{"formula": "wurtzite AlN", "sg": "P63mc", "case": "Zn on Al's site next to Zn on Al's site, charge -1, spin 1/2, about Cs symmetry, nucleus: Al with 4 N at 1.87 to 1.91 Å, 4.36 Å from the atom with the most spin, mean of 2 alike", "xc": "DD-PBE0 on HSE06 geometries", "²⁷Al nuclear quadrupole coupling constant (NQCC) [MHz]": 3.20, "∫(ρ↑ − ρ↓) dV over the atom's Voronoi cell [electrons]": 0.002}